* BaCaW2O8 (space group I-4): PET-MAD-S 1.6 (machine-learned potential) cell volume per atom 14.9 Å3/atom